Computed values

Task: estimate the HSE06 result for Ba2ZrN2Cl2 [I4/mmm].
Answer: calculated band-gap energy 1.9 eV

Q: What does r²SCAN+rVV10 give for niningerite (magnesium monosulfide)?
A: The average electron effective mass is 0.36 m_0.